At the HSE06 level, Fe2UO6 (space group P-31m, No. 162) shows a computed lowest direct bandgap of 3.18 eV.